Compound, Case, Functional, d(Si–Cl) for the bond formed by the reaction [Å], Silicon-chlorine bond order from Mayer analysis for the bond that the reaction forms
reactant complex of the gas-phase ligand exchange MoOCl3 + SiH3N(CH3)2 → MoO(N(CH3)2)Cl2 + SiH3Cl, spin multiplicity 2, ωB97X-D3(BJ), 3.06, 0.08